Computed values

Q: What does r2SCAN + SOC give for CrFe₄Rh₅ (P4/mmm)?
A: The orbital moments (spins along c, Cr) is 0.000 μB and the orbital moments (spins along [110], Cr) is 0.011 μB.

Q: What does r²SCAN give for Cu₂ZnSnSe₂S₂ (Fmm2)?
A: The rms displacement at 298 K (Sn, a) is 0.096 Å, the rms displacement at 298 K (Sn, b) is 0.094 Å, the rms displacement at 298 K (Sn, c) is 0.094 Å, the rms displacement at 298 K (Se, a) is 0.106 Å, the rms displacement at 298 K (Se, b) is 0.095 Å and the rms displacement at 298 K (Se, c) is 0.095 Å.

Q: What does r²SCAN give for AgAuF₇ (Pnma)?
A: The field gradient Vzz (Au) is -5.58 ×10²¹ V/m², the field gradient's asymmetry (Au) is 0.40, the quadrupole coupling size (Au) is 73.8 MHz and the highest NQR line (Au) is 37.9 MHz.

Task: estimate the r²SCAN result for YIrGe (P6̄2m).
Answer: field gradient Vzz (Y) -0.65 ×10²¹ V/m², field gradient Vzz (Ir) 11.7 ×10²¹ V/m², field gradient's asymmetry (Ir) 0.11, quadrupole coupling size (Ir) 231 MHz and highest NQR line (Ir) 116 MHz

Task: estimate the r²SCAN result for a vacancy on the Al sublattice adjacent to N substituting for O in rhombohedral LaAlO₃ (R3̄c) (remark: the host may rearrange around N_O–v_Al(+4)).
Answer: transition level above valence band (+4/+2) 0.65 eV

Task: estimate the r²SCAN result for Ir-193 Moessbauer spectrometry of Y₃IrCu₂Al₃ (P6̄2m).
Answer: quadrupole splitting (Ir) -2.53 mm/s, field gradient Vzz (Ir) -16.4 ×10²¹ V/m² and field gradient's asymmetry (Ir) 0.00

Q: What does r²SCAN give for Mg₂CdZn₂S₅ (I4̄m2)?
A: The rms displacement at 298 K (Mg, c) is 0.113 Å, the rms displacement at 298 K (Mg, perpendicular to c) is 0.113 Å, the rms displacement at 298 K (Cd, c) is 0.123 Å, the rms displacement at 298 K (Cd, perpendicular to c) is 0.127 Å, the rms displacement at 298 K (Zn, c) is 0.114 Å and the rms displacement at 298 K (Zn, perpendicular to c) is 0.107 Å.

Task: estimate the r2SCAN+rVV10 result for LuTa₆Cl₁₈ (R3̄).
Answer: nearest neighbours (Ta–Cl) 2.43 Å and nearest neighbours (Lu–Cl) 2.59 Å

Task: estimate the r²SCAN result for Au-197 Moessbauer spectrometry of Sc₃AuZn₂ (P3̄m1).
Answer: quadrupole splitting (Au) 0.45 mm/s, field gradient Vzz (Au) 4.26 ×10²¹ V/m² and field gradient's asymmetry (Au) 0.00

Task: estimate the r²SCAN result for YZr₂RhPt₂Zn₃ (Amm2).
Answer: field gradient's asymmetry (Rh) 0.44, field gradient Vzz (Pt) 28.1 ×10²¹ V/m² and field gradient's asymmetry (Pt) 0.36

Task: estimate the r²SCAN result for Sc5ZrCo4 (P4/mmm).
Answer: Young's modulus 136 GPa and universal anisotropy index 0.01

Task: estimate the r2SCAN+rVV10 with HSE06 band edges result for Fddd Sc2S3(001) on R3m GeTe(11-20) (remark: this method missed its lab check).
Answer: conduction offset (film less substrate) -0.11 eV

Q: What does r2SCAN+U give for Cs₂CoPu₃O₁₂ (P1̄)?
A: The energy above hull is 85 meV/atom and the density is 6.62 g/cm³.

Q: What does r2SCAN + SOC give for TaMnFe (Imma)?
A: The orbital moments (spins along b, Ta) is -0.018 μB, the orbital moments (spins along b, Mn) is -0.004 μB, the orbital moments (spins along c, Ta) is -0.016 μB and the orbital moments (spins along c, Mn) is -0.004 μB.

Q: What does r²SCAN give for the 197Au Mössbauer spectrum of LaAuAl (Imm2)?
A: The quadrupole splitting (Au) is 5.01 mm/s, the field gradient Vzz (Au) is 47.1 ×10²¹ V/m² and the field gradient's asymmetry (Au) is 0.14.

Task: estimate the r²SCAN result for La₄Ti₃O₁₂ (R3̄).
Answer: thermal pressure at 300 K (a) 4.5 MPa/K, thermal pressure at 300 K (b) 4.5 MPa/K and thermal pressure at 300 K (c) 5.6 MPa/K